Within GGA-PBEsol, NbV$_4$W$_5$ (P4/mmm, No. 123) (remark: without LO-TO splitting) is found to have an ω$_{max}$(Γ) of 325 cm⁻¹. Within GGA-PBEsol, InGa2Al2N5 (I4mm) (remark: without LO-TO splitting) is found to have an ω$_{max}$(Γ) of 745 cm⁻¹. Hf$_3$FeRh$_2$ (P4/mmm, No. 123) was studied in PET-OMat-S (machine-learned potential) (remark: without LO-TO splitting), where its ω$_{max}$(Γ) equals 200 cm⁻¹. Within GGA-PBEsol, PdAu$_3$Sn$_6$ (P2$_1$/c, No. 14) (remark: without LO-TO splitting) is found to have an ω$_{max}$(Γ) of 186 cm⁻¹. Within SevenNet-l3i5 (machine-learned potential), Pd$_3$Cu$_2$In (Cmmm, No. 65) (remark: doubtful: it relaxed to a cell whose proportions differ from the given one's by over 8%; without LO-TO splitting) is found to have an ω$_{max}$(Γ) of 188 cm⁻¹. Rb$_2$LiCrI$_6$ (P$\bar{3}$m1, No. 164) was studied in PET-OMat-S (machine-learned potential) (remark: without LO-TO splitting), where its ω$_{max}$(Γ) equals 244 cm⁻¹. HfTiSi$_4$ (Pmma, No. 51) was studied in GGA-PBEsol (remark: without LO-TO splitting), where its ω$_{max}$(Γ) equals 466 cm⁻¹. Ir3Zn (P-6m2) was studied in MACE-MPA-0 (machine-learned potential) (remark: without LO-TO splitting), where its ω$_{max}$(Γ) equals 177 cm⁻¹.